Calculated properties

When tetragonal ordered Ba0.75Ca0.25TiO3 (I4mm) is calculated with r²SCAN+rVV10, the compression modulus is 125 GPa.
We ran DFT-r2SCAN on Cu3POSe3 (Cm) and found that its magnetization M is 0.00 μB per atom.